DFT results

| formula | space group | method | remark | conduction-band effective mass [m0] |
|---|---|---|---|---|
| BGaInP3 | Cm, No. 8 | DFT (PBEsol) | - | 0.35 |
| Lu2Sc2S4BrCl3 | Fmm2 | optB86b-vdW | - | 1.52 |
| Cl6CsNaSn2 | R3, No. 146 | r2SCAN meta-GGA | - | 1.10 |
| GaIn3Sb4Se4 | Cm, No. 8 | rVV10 | - | 0.38 |
| Cd5MgTe7Zn | Cm, No. 8 | DFT (PBEsol) | - | 0.08 |
| I4K3Rb | Cmmm, No. 65 | r2SCAN meta-GGA | - | 0.34 |
| CdO6SiZn3 | R3m, No. 160 | r2SCAN+D3(BJ) | - | 0.22 |
| AlNbO4 (aluminum niobate) | F-43m, No. 216 | SCAN+rVV10 | doubtful | 2.25 |
| GeO6SnZn2 | R3, No. 146 | HLE16 | - | 0.30 |
| AgGaMg2Te4 | I-42m, No. 121 | DFT (PBEsol) | - | 0.12 |
| scheelite lutetium niobate | I41/a, No. 88 | DFT (PBEsol) | doubtful | 2.11 |
| CdHgSSe | P63mc, No. 186 | r2SCAN meta-GGA | doubtful: the gap is so narrow that the bands may be inverted | 0.03 |
| AlB2GaN4 | Amm2, No. 38 | DFT-LDA | - | 0.48 |
| H6IrKPb | F-43m, No. 216 | DFT (PBEsol) | - | 0.52 |
| Ca3GaAsO3 | P63/mmc | BLYP | - | 0.15 |
| AlAsGeSe | P3m1 | optB88-vdW | - | 0.10 |
| CsIrO2 | R-3m | r2SCAN meta-GGA | - | 0.87 |
| CaMgS2 | Cmcm, No. 63 | LMBJ | - | 0.69 |
| Al2SSe | Cm, No. 8 | LMBJ | doubtful | 0.80 |
| AgF6KPt | P312, No. 149 | r2SCAN+D3(BJ)-ATM | doubtful | 4.80 |
| AuKNaP | Ama2, No. 40 | DFT (PBEsol) | doubtful: two programs disagree under PBEsol | 0.30 |
| CdS3Te2Zn4 | R3m, No. 160 | PBEsol+U | - | 0.12 |
| KBC | P63/mmc | r2SCAN+D3(BJ) | - | 0.30 |
| Cd5O6Sr | C2/m, No. 12 | EV93 | - | 0.21 |
| AgC2Cs | P4/mmm, No. 123 | r2SCAN meta-GGA | - | 0.48 |
| Ge4S2SeTe | Cm, No. 8 | HLE16 | - | 0.20 |
| BeLi2SnTe4 | I-4, No. 82 | DFT (PBEsol) | - | 0.43 |
| Li2O4PTl | I-42m, No. 121 | r2SCAN+D4 | - | 0.72 |
| Na2Sb2Th | P-3m1, No. 164 | mBJ | - | 0.82 |
| AgB2KO4 | Cm, No. 8 | DFT (PBEsol) | - | 0.78 |
| YInOSe2 | P4/nmm | HSE06 hybrid DFT | - | 0.21 |
| GeMgS4Zn2 | Pmm2, No. 25 | TASK | doubtful | 0.54 |